First-principles data

Calculations on cubic CN (space group F-43m) with r²SCAN yield a calculated energy gap of 0.00 eV.

Calculations on monoclinic C₃HITe₃ (space group P2₁/c) (at 4 GPa) with HSEsol+SOC yield a calculated energy gap of 0.92 eV.